DFT results

Calculations on La2PtAl3 (space group R-3m) with DFT (r2SCAN) yield a length of lattice vector a of 5.673 Å and a lattice constant c of 13.66 Å.
Calculations on a Hg-for-Zn substitution (Hg_Zn) in ZrCo2Zn intermetallic (space group P4/mmm) (substituted fraction x = 1/8) with DFT (r2SCAN) yield a density of electronic states g(E) within roughly 0.4 eV on either side of the Fermi level of 0.308 states/eV per atom.
With DFT (r2SCAN), we obtain for the (100) surface of PtPdZn4 (space group C2/m) (16.2 Å film) a density of electronic states g(E) within roughly 0.2 eV on either side of the Fermi level of 0.272 states/eV per atom.
Calculations on ZrSiO4 (space group C2/c) with hybrid DFT (HSE06) yield a theoretical energy gap of 6.0 eV. Experimentally, ZrSiO4 (body-centred tetragonal, I41/amd) has a band gap of 6.5 eV (approximate experimental value).
With DFT (LDA), we obtain for a (001) film of MoNi2 intermetallic (~8 Å thick ({0001} of the parent hexagonal lattice), outermost Ni replaced by Pd) (remark: doubtful: the average over energy may be far from the value at the Fermi level itself, and can even change the other way) a density of electronic states g(E) within roughly 0.2 eV on either side of the Fermi level of 0.927 states/eV per atom.
Calculations on hafnium niobium molybdenum carbide (HfNb2MoC4) (space group C2/m) with DFT (r2SCAN) yield an E_form of -0.6 eV atom⁻¹.
Calculations on P substituting for S (site 1 of 3) in Ti4PdS8 (space group C2/m) (1 in 16) with DFT (PBEsol) yield a substitutional energy of 1.4 eV.
Calculations on W5Ag3 intermetallic (space group Immm) with DFT (PBEsol) yield a density of electronic states g(E) within roughly 0.2 eV on either side of the Fermi level of 0.651 states/eV per atom, a Voigt–Reuss–Hill shear modulus of 70.58 GPa, a VRH Young's modulus of 192.7 GPa, a Poisson's ratio (Voigt–Reuss–Hill average) of 0.365, a longitudinal sound velocity v_l (polycrystalline) of 4.525 km/s and a transverse elastic wave velocity in the polycrystal of 2.087 km/s.
Calculations on the (100) surface plane of CaPd4Bi2 intermetallic (space group P42/mnm) (t_film = 8.0 Å) with DFT (PBEsol) yield a density of electronic states g(E) within roughly 0.2 eV on either side of the Fermi level of 0.513 states/eV per atom.
Calculations on the (100) surface plane of U2Ir2Sn intermetallic (space group P4/mbm) (t_film = 7.6 Å) with DFT (PBEsol) yield a density of electronic states g(E) within roughly 0.2 eV on either side of the Fermi level of 2.222 states/eV per atom, a spin polarisation near the Fermi level of 64.52 % and a largest local magnetic moment (spin contribution) of 1.801 μB.
Calculations on a neutral Cu vacancy (next to 5 Al, 2 Cu and 3 Pt) in Pt2Cu3Al4 (space group P2/m) (36-atom cell) with DFT (PBEsol) yield a density of electronic states g(E) within roughly 0.4 eV on either side of the Fermi level of 0.367 states/eV per atom.
Calculations on La5Ru2Sn intermetallic (space group Fmmm) with DFT (PBEsol) yield a length of lattice vector a of 11.17 Å, a lattice parameter b of 11.19 Å and a lattice constant c of 14.00 Å.
With MGGAC, we obtain for a neutral Al monovacancy (V_Al) (site 2 of 2) in LiHAlPO5 (space group P-1) (periodic cell with 36 atoms) (remark: doubtful: differences from other cells or methods may come from unequal k-meshes, smearings or other settings) a largest local magnetic moment (spin contribution) of 0.711 μB.
With DFT (PBEsol), we obtain for the (101) surface plane of Nb4VRu intermetallic (space group P4/mmm) (t_film = 9.0 Å) a density of electronic states g(E) within roughly 0.2 eV on either side of the Fermi level of 0.924 states/eV per atom.
Calculations on zinc cadmium mercury sulfide (ZnCdHgS3) (space group Cc) with DFT (LDA) yield a harmonic mean of the directional hole effective masses of 0.199 m0.
Calculations on the (11-20) surface plane of Sc2SbTe (space group R-3m) (t_film = 6.2 Å) with PET-MAD-S 1.6 (machine-learned potential) yield a surface energy of 1.0 J m-2.